Calculated properties

1. wurtzite gallium nitride (P63mc), Cd-Sn pair (Cd_Ga–Sn_Ga), energetically preferred configuration in each charge state: DD-r²SCAN (remark: not checked against measurements) relaxation volume (charge 0) 14.7 Å³, slope of the formation energy with tensile biaxial strain in the (001) plane (charge 0) -301 meV/%, slope of the formation energy with tensile strain under uniaxial stress along [100] (charge 0, minimum over orientations) -104 meV/%, slope of the formation energy with tensile strain under uniaxial stress along [100] (charge 0, maximum over orientations) -100 meV/%